DFT results

Boltzmann equation in r2SCAN predicts that orthorhombic calcium azide (Ca(N3)2) [Fddd, orthorhombic] has a share of the lattice thermal conductivity that is tunnelling between modes at 300 K by the Boltzmann equation in r2SCAN of 23.00 %, a ratio of the best direction's lattice thermal conductivity to the worst's at 300 K by the Boltzmann equation in r2SCAN of 1.63, a lattice thermal conductivity in its worst direction at 300 K by the Boltzmann equation in r2SCAN of 1.77 W/(m K), a mean width of the phonons, as a share of their frequency, at 300 K by the Boltzmann equation in r2SCAN of 4.60 % and a mean lattice thermal conductivity in r2SCAN at 300 K of 2.46 W/(m K).